We ran r2SCAN on diffusive transport of zirconium along the Rh(111)/TiN(111) coincidence interface (TiN terminated by Ti) (coincidence-site match of 16:13 surface cells, θ = 13.9°, TiN strain -0.4%, -0.4%) (remark: this method missed its lab check; an idealized interface; metastable, as the host can rebuild around the defect) and found that its energy of the Zr–vacancy complex on Rh sites above the most stable Zr configuration there is 1.24 eV.